Computed values

hexagonal NiCu3 intermetallic [P-6m2] by DFT-PBE → computed band gap 0.00 eV [experiment: Cu0.75Ni0.25 (alloy, Fm-3m): band gap 0 eV (metallic, no gap)]
pseudobrookite-type MgTi2O5, -1% biaxial strain in the (100) plane by optB88-vdW → computed smallest direct gap 2.874 eV [experiment: unstrained MgTi2O5 (pseudobrookite, Cmcm): band gap 3.4 eV]